Computed values

* bare Mo(110), reaction SiH2(NEt2)2 → C8H21N2Si* + H* (by C-H scission; SiH2(NEt2)2 = bis(diethylamino)silane) at a full inhibitor layer of (dimethylamino)trimethylsilane (bound by SiMe3(NMe2) → SiC5H14N* + ½ H2; 2.0 per nm²), 1.54 nm² cell: optB88-vdW//r2SCAN+rVV10 (remark: not checked against measurements; the inhibitors move aside, over an unknown barrier) transition-state energy (relative to the separated reactants) 0.34 eV, activation barrier (from the adsorbed state) 1.13 eV, shift of the transition-state energy by the inhibitor (inhibited less uninhibited surface, each at its best site) 2.77 eV, reaction energy (from the separated reactants to the adsorbed products) -0.69 eV
* dissociative (e,2e) reaction of gas-phase TiCl3(NSi2H6) leading to neutral TiCl2(NSi2H6) and the Cl⁺ ion: PBE0-D3(BJ)//ωB97X-D3(BJ) (remark: not checked against measurements) thermochemical threshold energy at 0 K 16.99 eV
* indium gallium zinc oxide (P2/m), Zn–H complex (Zn_Ga–H_i), ordered-cation model, N↑ − N↓ equivalent to 1 μB at q = +1 and 0 μB at q = 0: HSE (remark: such barriers missed their lab check, and real ones can be far lower) classical capture barrier from the configuration-coordinate curves (electron capture at charge +1) 0.63 eV
* hafnium(IV) oxide (Pca21), N–H complex (N_O–H_i), charge state 0, 3-fold coordinated O site, C1 symmetry: PBEsol at r2SCAN's lattice distance H···O (to the nearest acceptor that the defect's H faces) 2.065 Å, bond length N-H (at the defect) 1.035 Å
* gaseous As(SiMe3)Cl2⁺, doublet, cation of: dichloro(trimethylsilyl)arsine: ωB97X-D3(BJ) zero-point energy 3.128 eV
* W(110) with 8.0 F per nm² on its terrace, etch step *WF3 + *F → WF4(g) (the W is an adatom, and takes F from the terrace), 1.13 nm² cell: r2SCAN+rVV10 zero-point correction to the activation barrier -0.02 eV
* GaAs (F-43m) with C on 3.7% of the As sites (8.1×10²⁰ cm⁻³), periodic array of neutral dopants, at the undoped r2SCAN lattice, no spin-orbit coupling: HSE06 on r2SCAN geometries (remark: not checked against measurements) shift of the valence band edge on doping (aligned at the host's cores) 0.064 eV, spectral weight kept by the valence band edge 98 %, share of the valence band edge on C 1.8 %, shift of the conduction band edge on doping (aligned at the host's cores) -0.189 eV, spectral weight kept by the conduction band edge 81 %, share of the conduction band edge on C 5.4 %
* amorphous In-Ga-Zn oxide (In:Ga:Zn = 1:1:2), O atom (bonded to 1 In, 1 Ga and 1 Zn; 3.69 Å from the defect) at interstitial H (charge -1; as a hydroxyl; nearest metals Ga at 2.5 Å, Zn at 2.8 Å, In at 2.9 Å, Ga at 3.0 Å and Zn at 3.3 Å): r²SCAN (remark: not checked against measurements; a learned potential made the glass; metals trap two of the electrons, and in HSE06 such forms are almost never as stable as charge +1; includes a lasting rearrangement of the glass; without the cell's charged background, about 0.2 eV higher per unit of positive charge; with the core hole its sign may differ) initial-state O 1s binding-energy shift (relative to its element's mean in the defect-free film) -0.38 eV, initial-state O 1s binding-energy shift (relative to the same atom without the defect) 0.18 eV
* amorphous Si2N2O with 1.7 NH2, 3.4 OH and 3.4 NH per nm², reaction NH2* + H2O2 → OOH* + NH3 (surface group's replacement), 1.18 nm² surface cell: transition-state theory on rev-vdW-DF2//r2SCAN+rVV10 (remark: not checked against measurements; its edge-sharing tetrahedra may be unusually reactive; one patch of a glass that a learned potential made) log10 of the rate constant of crossing the barrier in s⁻¹ (from the adsorbed state, 300 °C) 4.9, log10 of the rate constant of crossing the barrier in s⁻¹ (from the adsorbed state, 400 °C) 5.8
* single-silanol-terminated (101) surface of α-cristobalite SiO2 with a hydroxyl density of 4.9 nm⁻², etch step (*CH2)(*O)2SiF + HF(g) + H2O(g) → (*CH2)(*O)SiF2 + *OH + H2O(g) (HF breaking the Si-O back bond, with H2O as the proton's relay; CH2 in place of one of the site's O neighbours), 1.63 nm² surface cell: transition-state theory on r2SCAN+rVV10 (remark: this method missed its lab check on barriers; the products lie above the transition state) log10 of the rate constant of crossing the barrier in s⁻¹ (from the adsorbed state, 25 °C) -11.3, log10 of the rate constant of crossing the barrier in s⁻¹ (from the adsorbed state, 250 °C) -1.9, log10 of the rate constant of crossing the barrier in s⁻¹ (from the adsorbed state, 600 °C) 3.1
* gas-phase reaction [BH2(OiPr)]2 → 2 BH2(OiPr): PBE0-D3(BJ) (remark: not checked against measurements) dissociation enthalpy at 298 K 55.1 kJ/mol, reaction entropy at 298 K and 1 bar 213 J/(mol K)
* bare (111)-oriented Cu2O surface, ordered monolayer of the carboxylic acid C5H10O2 (R-COOH → RCOO* + H*, R = butyl, H* on a surface anion), surface density 4.84 molecules per nm², 3 in each cell: optB88-vdW on rev-vdW-DF2 geometries (remark: this kind of calculation missed its lab check; such changes were mostly too negative; a non-stoichiometric surface may be more stable; not every molecule is bonded to the surface; protons moved, so the layer isn't quite the equation's product; includes a rearrangement of the surface) change in work function on coating (the step in the vacuum level, with no band bending) -1.20 eV
* a-InGaZnO (In:Ga:Zn = 1:3:2), Ga atom (bonded to 4 O; 3.12 Å from the defect) at an O vacancy holding one H (charge -1; as H on metal; the missing O was bonded to 1 In and 2 Ga; nearest metals Ga at 1.8 Å, Ga at 2.0 Å, Ga at 2.8 Å, In at 3.0 Å and Zn at 3.3 Å): LAK on r2SCAN geometries (remark: such values missed their lab check; a learned potential made the glass; metals trap two of the electrons, and in HSE06 such forms are almost never as stable as charge +1; includes a lasting rearrangement of the glass) quadrupole coupling C_Q of ⁷¹Ga 17.1 MHz
* gaseous RuMeCl3, name: trichloro(methyl)ruthenium: r2SCAN-D4//ωB97X-D3(BJ) (remark: not checked against measurements; a ground state's spin is unsure) vertical ionization energy 8.74 eV, adiabatic ionization energy 8.68 eV, vertical electron affinity 2.32 eV, adiabatic electron affinity 3.00 eV, anion vertical detachment energy 3.06 eV
* single copper adatom at a close-packed step of Al(100): transition-state theory on r2SCAN+rVV10 (remark: this method missed its lab check on barriers) rate per path of hopping along the step's foot (25 °C) 35 s⁻¹, rate per path of hopping along the step's foot (100 °C) 6100 s⁻¹, rate per path of hopping along the step's foot (250 °C) 2.2e+06 s⁻¹, rate per path of hopping along the step's foot (400 °C) 5.7e+07 s⁻¹
* dissociation of adsorbed CH2C(O)CHC(CH2)O into adsorbed CH2C(O)CHC(CH)O and H on Rh(111): RPBE//rev-vdW-DF2 (remark: not checked against measurements) reaction energy (each species adsorbed separately) 0.38 eV